Computed values

* CoTeO4 (P21/c, monoclinic), (010) facet: r2SCAN meta-GGA surface energy σ 1.09 J m⁻²
* AlSiSe (R-3m, rhombohedral): r2SCAN meta-GGA density ρ 3.07 g/cm³, energy relative to competing phases -25 meV atom⁻¹, cohesion energy 4.18 eV per atom
* MnIr (P-6m2, hexagonal): r2SCAN meta-GGA shear modulus of elasticity 115 GPa, Young's modulus (Y) 290 GPa
* KNa4Cl5 (R-3m): the RPA on the volume (on PBEsol's orbitals) RPA equilibrium volume 23.30 Å³ per atom
* Os2Sn3 (P-4c2), (102) surface: r2SCAN meta-GGA (remark: may be polar) surface energy σ 1.41 J m⁻²
* Fe5Ni3 (P4/mmm, tetragonal), double counting: fixed, bands: r2scan, kelvin: 600: r2SCAN+DMFT at 600 K with a fixed double counting, paramagnetic DMFT gap in the paramagnetic phase 0.0 eV, largest long-lived local moment along one axis in paramagnetic DMFT 1.95 μ_B, largest DMFT instantaneous on-site magnetic moment (z component) 2.44 μ_B
* Ti2SiN (P63/mmc, hexagonal): r2SCAN meta-GGA shear modulus of elasticity 122 GPa, Young's modulus (Y) 303 GPa
* HgCd3Se4 (P-43m): r2SCAN+rVV10 enthalpy of formation -0.60 eV per atom